formula, symmetry, case, method, remark, result
Na3HS2O8, P21/c, "N substituting for O (site 2 of 8), 1 in 32", DD-RSH-CAM, -, computed energy gap between occupied and unoccupied states 7.485 eV; total magnetization of the cell 1 μB; highest spin moment of any atom 0.639 μB
ZrPdGe, "Pnma, no. 62", "point defect Ti_{Zr}, 25% Ti doping", HSE06, -, computed energy gap between occupied and unoccupied states 0.000 eV
Bi3SbSeTe5, "Cm, no. 8", "neutral point defect Vac_{Bi} (site 1 of 3), 30 atoms per supercell", r2SCAN+D3(BJ), -, computed energy gap between occupied and unoccupied states 0.000 eV
Ga2PbBr6, "R3, no. 146", "point defect Sn_{Ga} (site 1 of 2), 1 out of 8", DD-r2SCANH, -, computed energy gap between occupied and unoccupied states 2.347 eV; total magnetization of the cell 1 μB; highest spin moment of any atom 0.304 μB
CdHg2Te3, "P3m1, no. 156", "neutral point defect Li_{i}, 36 atoms per supercell", r2SCAN+D3(BJ), -, computed energy gap between occupied and unoccupied states 0.000 eV
monoclinic Ga2S3, Cc, "Cd substituting for Ga (site 2 of 2), 1 in 12", r2SCAN+rVV10, -, computed energy gap between occupied and unoccupied states 0.000 eV
BaV2O6, C222, "P substituting for O (site 1 of 5), 1 in 18", DD-RSH-CAM, -, computed energy gap between occupied and unoccupied states 2.747 eV; total magnetization of the cell 1 μB; highest spin moment of any atom 0.499 μB
zincblende InAs, "F-43m, no. 216", -, r2SCAN+D3(BJ)-ATM, -, computed energy gap between occupied and unoccupied states 0.147 eV
atokite (Pd3Sn), -, "point defect Hf_{Pd}, 1 out of 24", HSE06, -, computed energy gap between occupied and unoccupied states 0.000 eV
Mg2CdHgSe4, P1, "Sb substituting for Hg, 1 in 4", HSE06, -, computed energy gap between occupied and unoccupied states 0.984 eV; total magnetization of the cell 1 μB; highest spin moment of any atom 0.492 μB
In6GaAs6Sb, "Cm, no. 8", "point defect Te_{As} (site 2 of 6), 1 out of 18", HSE06, -, computed energy gap between occupied and unoccupied states 0.000 eV
stannite Cu2ZnGeS4, "I-42m, no. 121", "point defect W_{Cu}, 1 out of 8", HSE06, "doubtful: a missing or small moment may come from starting with too little spin, or none", computed energy gap between occupied and unoccupied states 0.000 eV
RbAg3Te2, "P-3m1, no. 164", "neutral point defect H_{i}, 36 atoms per supercell", DD-RSH-CAM, -, computed energy gap between occupied and unoccupied states 1.615 eV; total magnetization of the cell 1 μB; highest spin moment of any atom 0.246 μB
Sn4PtS10, "P-3m1, no. 164", "point defect P_{S} (site 3 of 5), 1 out of 30", HSE06+D3(BJ), -, computed energy gap between occupied and unoccupied states 0.797 eV; total magnetization of the cell 1 μB; highest spin moment of any atom 0.304 μB
zinc-blende SiGe, F-43m, "Se substituting for Ge, 1 in 27", LDA, -, computed energy gap between occupied and unoccupied states 0.000 eV
LiZn2GaO4, "I-42m, no. 121", "neutral point defect Li_{Zn}, 32 atoms per supercell", DD-r2SCANH, -, computed energy gap between occupied and unoccupied states 0.000 eV; total magnetization of the cell 1 μB; highest spin moment of any atom 0.218 μB
In2Ga4P5As, "P3m1, no. 156", "point defect Pb_{Ga} (site 2 of 4), 6.25% Pb doping", PBEsol, "doubtful: the moment doesn't fit the electron count, so bands are partly filled on this k-mesh", computed energy gap between occupied and unoccupied states 0.000 eV
C, "R-3m, no. 166", "point defect S_{C} (site 1 of 2), 6.25% S doping", rev-vdW-DF2, -, computed energy gap between occupied and unoccupied states 0.000 eV
Cs2H2Hg3OI8, P1, "Ga substituting for Hg (4-fold site), 1 in 6", HSE06, -, computed energy gap between occupied and unoccupied states 0.000 eV
Hg6S2Se3Te, P-4m2, -, PBE0, -, computed energy gap between occupied and unoccupied states 0.042 eV
TiO2(B), -, "point defect Er_{Ti} (6-fold site), 1 out of 12", HSE06, -, computed energy gap between occupied and unoccupied states 0.681 eV; total magnetization of the cell 4 μB; highest spin moment of any atom 3.265 μB
Ge3Si2, I41/amd, "neutral Ge interstitial, 30-atom cell", LDA, -, computed energy gap between occupied and unoccupied states 0.000 eV
Ca3V2O8, "C2/m, no. 12", "point defect Zr_{V}, 1 out of 8", DD-RSH-CAM, -, computed energy gap between occupied and unoccupied states 4.168 eV; total magnetization of the cell 1 μB; highest spin moment of any atom 0.843 μB
PdSi3P2, P1, "In substituting for Si (site 6 of 6), 1 in 18", HSE06, -, computed energy gap between occupied and unoccupied states 0.000 eV
Ba2LaRuO6, "P-1, no. 2", "point defect Sc_{Ba}, 1 out of 6", HSE06, not the ground state, computed energy gap between occupied and unoccupied states 0.795 eV; total magnetization of the cell 8 μB; highest spin moment of any atom 2.170 μB
Al3B3P4As2, "Cm, no. 8", "neutral point defect Vac_{Al} (site 1 of 3), 48 atoms per supercell", PBEsol, -, computed energy gap between occupied and unoccupied states 0.000 eV
HgCrF6, "R-3, no. 148", -, GW (G0W0@r2SCAN), -, computed energy gap between occupied and unoccupied states 2.800 eV
Sc3InGaN5, "R3m, no. 160", "neutral point defect Vac_{N} (site 4 of 5), 40 atoms per supercell", PBEsol, -, computed energy gap between occupied and unoccupied states 0.000 eV
pilsenite (Bi4Te3), -, -, r2SCAN+D3(BJ), -, computed energy gap between occupied and unoccupied states 0.000 eV
HfTiNi2Si2, "R3m, no. 160", "neutral point defect Vac_{Si} (4-fold site), 24 atoms per supercell", HSE06, -, computed energy gap between occupied and unoccupied states 0.121 eV
In5Ga2PSb6, Cm, -, BEEF-vdW, -, computed energy gap between occupied and unoccupied states 0.000 eV
Cd2Hg5Te7, I-4m2, "Zn substituting for Hg (site 1 of 3), 1 in 10", GAM, -, computed energy gap between occupied and unoccupied states 0.000 eV